Computed values

According to LAK on r2SCAN geometries, an O atom (bonded to 2 In, 1 Ga and 1 Zn at 1.98 to 2.26 Å) in amorphous InGaZnO4 (cooled at 3 K/ps) (defect-free, quenched sample 4) (remark: such values missed their lab check; a learned potential made the glass) has an electric quadrupole coupling constant C_Q of the O-17 nucleus of 2.66 MHz.